According to WC, Pb substituting for Bi in Bi2CuO4 in P4/ncc (1 in 8) (remark: not the ground state; doubtful: the moment doesn't fit the electron count, so bands are partly filled on this k-mesh) has a net spin moment of the cell of 1.869 μB and a largest spin moment on one atom of 0.390 μB. According to PBEsol, a cesium-for-rubidium substitution (Cs_Rb) in tetragonal Rb2VF4 in #139 (1/8 substitution) has a net spin moment of the cell of 0.000 μB and a largest spin moment on one atom of 2.319 μB. According to r2SCAN, Bi substituting for Sn in a sheet of Sn2GeS2Se4 (7.14% Bi) has a net spin moment of the cell of 1 μB and a largest spin moment on one atom of 0.137 μB. According to PBEsol+U, a europium-for-gadolinium substitution (EuGd) in fergusonite gadolinium tantalate in #15 (1/4 substitution) has a net spin moment of the cell of 27 μB and a largest spin moment on one atom of 6.847 μB. At the r2SCAN+D3(BJ) level, an antimony-for-selenium substitution (SbSe) (site 4 of 4) in trigonal HfZrS2Se2 in #156 (1/16 substitution) (remark: doubtful: the moment doesn't fit the electron count, so bands are partly filled on this k-mesh) shows a net spin moment of the cell of 0.556 μB and a largest spin moment on one atom of 0.198 μB. According to PBEsol, a tin-for-scandium substitution (Sn_Sc) in zircon-type scandium vanadate in #141 (1/6 substitution) has a net spin moment of the cell of 0.997 μB and a largest spin moment on one atom of 0.163 μB. At the PBEsol level, a neutral zinc monovacancy (VZn) (site 2 of 4) in monoclinic Cd3Zn4S7 in #8 (calculated in a cell of 28 atoms) (remark: doubtful: it relaxed to a cell whose proportions differ from the given one's by over 8%) shows a net spin moment of the cell of 0.109 μB and a largest spin moment on one atom of 0.035 μB. At the PBEsol level, an yttrium-for-niobium substitution (YNb) in monoclinic lanthanum niobate (1/4 substitution) shows a net spin moment of the cell of 2 μB and a largest spin moment on one atom of 0.379 μB. At the HSE06 level, a germanium-for-bismuth substitution (GeBi) in a sheet of SrBiSe2F (1/4 substitution) (remark: doubtful) shows a net spin moment of the cell of 0.500 μB and a largest spin moment on one atom of 0.112 μB. At the r2SCAN level, a neutral cesium monovacancy (VCs) in hexagonal cesium hydride (CsH) in #187 (calculated in a cell of 36 atoms) (remark: doubtful: the moment doesn't fit the electron count, so bands are partly filled on this k-mesh) shows a net spin moment of the cell of 0.749 μB and a largest spin moment on one atom of 0.025 μB. According to vdW-DF, a neutral cadmium monovacancy (VCd) in monoclinic CdZn2O3 in #9 (calculated in a cell of 36 atoms) (remark: doubtful: the moment doesn't fit the electron count, so bands are partly filled on this k-mesh) has a net spin moment of the cell of 1.866 μB and a largest spin moment on one atom of 0.265 μB. At the r2SCAN level, an iron-for-magnesium substitution (Fe_Mg) (site 2 of 2) in orthorhombic magnesium orthovanadate (Mg3V2O8) in #64 (1/6 substitution) shows a net spin moment of the cell of 4 μB and a largest spin moment on one atom of 3.496 μB. At the LDA level, Sr4Sn2PO7 in Cmm2 (far pair) (remark: doubtful) shows a net spin moment of the cell of 0.375 μB and a largest spin moment on one atom of 0.052 μB. At the r2SCAN level, an indium-for-cadmium substitution (InCd) in cubic Rb2CdZnF6 in #225 (1/4 substitution) shows a net spin moment of the cell of 0.925 μB and a largest spin moment on one atom of 0.393 μB. At the r2SCAN level, Cd substituting for Si in reidite (ZrSiO4) in I41/a (1 in 8) shows a net spin moment of the cell of 1.999 μB and a largest spin moment on one atom of 0.222 μB. At the PBEsol+SOC level, a neutral lithium antisite on the copper site (LiCu) in monoclinic Li5CuO4 in #12 (calculated in a cell of 40 atoms) shows a net spin moment of the cell of 2 μB, a largest spin moment on one atom of 0.357 μB and a largest orbital moment on one atom, in size of 0.001 μB. According to PBEsol+SOC, Zn substituting for Pb in pyrite-type PbO2 in Pa-3 (12.5% Zn) has a net spin moment of the cell of 2.074 μB, a largest spin moment on one atom of 0.214 μB and a largest orbital moment on one atom, in size of 0.007 μB. According to rVV10, a nitrogen-for-oxygen substitution (NO) (3-fold site) in monoclinic PdTeO3 in #11 (1/18 substitution) has a net spin moment of the cell of 1 μB and a largest spin moment on one atom of 0.358 μB. At the LDA level, a silicon-for-gallium substitution (SiGa) in trigonal In5GaP2As4 in #156 (1/4 substitution) (remark: doubtful) shows a net spin moment of the cell of 0.256 μB and a largest spin moment on one atom of 0.024 μB. According to r2SCAN+rVV10, a neutral In vacancy in InMn2GaO6 in R3 (40-atom cell) has a net spin moment of the cell of 29 μB and a largest spin moment on one atom of 3.546 μB. According to r2SCAN+rVV10, a neutral tellurium monovacancy (VTe) in rhombohedral KCrSeTe in #160 (calculated in a cell of 28 atoms) has a net spin moment of the cell of 23 μB and a largest spin moment on one atom of 3.544 μB. At the rev-vdW-DF2 level, Cl substituting for Te in Mo2Se3Te in P-6m2 (1 in 6) (remark: doubtful) shows a net spin moment of the cell of 0.202 μB and a largest spin moment on one atom of 0.040 μB. At the r2SCAN level, a neutral scandium monovacancy (VSc) (site 4 of 4) in monoclinic YSc4InN6 in #6 (calculated in a cell of 24 atoms) (remark: doubtful: the moment doesn't fit the electron count, so bands are partly filled on this k-mesh) shows a net spin moment of the cell of 2.725 μB and a largest spin moment on one atom of 0.531 μB. According to BEEF-vdW, a neutral scandium antisite on the iridium site (ScIr) in B2 ScIr in #221 (calculated in a cell of 32 atoms) (remark: doubtful) has a net spin moment of the cell of 0.388 μB and a largest spin moment on one atom of 0.112 μB. According to PBEsol, P substituting for Se (site 1 of 2) in Ba2SiSSe3 in P21/m (4.17% P) has a net spin moment of the cell of 1 μB and a largest spin moment on one atom of 0.351 μB. At the HSE06 level, Bi substituting for Ti in Mg2TiO4 in P4122 (1 in 4) (remark: doubtful) shows a net spin moment of the cell of 0.000 μB and a largest spin moment on one atom of 0.000 μB. At the TM level, a ruthenium-for-iron substitution (RuFe) (site 1 of 3) in orthorhombic Fe4OF7 in #44 (1/12 substitution) (remark: doubtful: the moment doesn't fit the electron count, so bands are partly filled on this k-mesh) shows a net spin moment of the cell of 3.389 μB and a largest spin moment on one atom of 3.724 μB. At the HSE06 level, an aluminum-for-beryllium substitution (AlBe) in hexagonal NaBeP in #187 (12.5% Al doping) (remark: doubtful) shows a net spin moment of the cell of 0.000 μB and a largest spin moment on one atom of 0.000 μB. According to PBEsol, a neutral Al-on-Ta antisite in LiTaCoAl in F-43m (32-atom cell) (remark: doubtful: the moment doesn't fit the electron count, so bands are partly filled on this k-mesh) has a net spin moment of the cell of 1.405 μB and a largest spin moment on one atom of 0.144 μB. According to PBEsol, a neutral cesium monovacancy (VCs) in tetragonal cesium tetrachloroplatinate (Cs2PtCl4) in #123 (calculated in a cell of 28 atoms) has a net spin moment of the cell of 1 μB and a largest spin moment on one atom of 0.134 μB. According to PBEsol+SOC, trigonal Y5ErO9 in #157 (middle dopant–dopant configuration) (remark: doubtful) has a net spin moment of the cell of 5.726 μB, a largest spin moment on one atom of 2.739 μB, a largest orbital moment on one atom, in size of 4.400 μB and an interaction energy of the pair (negative for attraction) of -0.083 eV. According to r2SCAN, a neutral Mg vacancy in Rb2MgMnF6 in Fm-3m (40-atom cell) has a net spin moment of the cell of 18 μB and a largest spin moment on one atom of 4.460 μB.